Calculated properties

According to optB88-vdW, NiSi2 (Fm-3m) has a density of states within about 0.2 eV of the Fermi energy of 0.304 states/eV per atom and a Fermi-surface average of v_F of 7.169 10⁵ m/s. According to DFT (r2SCAN), Cd2HgS3 (I-4m2) (-1% biaxial strain in the (001) plane) has a theoretical direct band gap of 0.867 eV.